formula & functional & remark & distance to the closest Ti atom at the energetically most favorable site [Å] & adatom height at the lowest-energy site, relative to the outermost atom of the clean surface [Å] & absolute Hirshfeld spin moment of the adatom at its most stable site [μ_B] \\
\hline
a single Sb adatom on Ti(0001) & DFT (PBEsol) & the program warned about an electronic state & 2.72 & 1.98 & 0.01 \\